First-principles data

Q: What does PBE0-D3(BJ) give for gaseous AlH2(iPr-amd) (iPr-amd: N,N'-diisopropylacetamidinate)?
A: The shortest Al-N distance (centre to ligand) is 1.929 Å, the longest Al-N distance (centre to ligand) is 1.932 Å, the Al-H distance (centre to ligand) is 1.594 Å, the intrinsic atomic orbital charge on the central Al is 0.79 e and the Bader charge on the central Al is 2.34 e.